Calculated properties

Task: estimate the r²SCAN result for Hg2CdSeTe2 (P3m1, no. 156).
Answer: bulk modulus 43 GPa

Task: estimate the PET-OMat-S (machine-learned potential) result for PdCoFe2 (I4/mmm, no. 139).
Answer: bulk modulus 142 GPa